{"formula": "Cs2CaCu2S4", "sg": "C2/m", "xc": "DFT-r2SCAN", "average volume per atom [Å^3/atom]": 25.7}
{"formula": "Cd3Be5S4Se4", "sg": "P3m1", "case": "P = 4 GPa", "xc": "r2SCAN+D4", "electron band mass [m_0]": 0.32}